Calculated properties

crystal & symmetry & theory & 450 nm reflectance [%] & 550 nm reflectance [%] & 633 nm reflectance [%] & 650 nm reflectance [%] \\
\hline
intermetallic TaFe$_{2}$Ir & No. 123 & r²SCAN & 55 & 57 & 58 & 59 \\
VMoIrSi (vanadium molybdenum iridium silicide) & No. 216 & r²SCAN & 60 & 63 & 60 & 59 \\
intermetallic LaZn$_{3}$In & No. 67 & r²SCAN & 52 & 55 & 56 & 56 \\
intermetallic Ti$_{2}$Rh$_{3}$Pt$_{3}$ & No. 47 & r²SCAN & 71 & 63 & 65 & 65 \\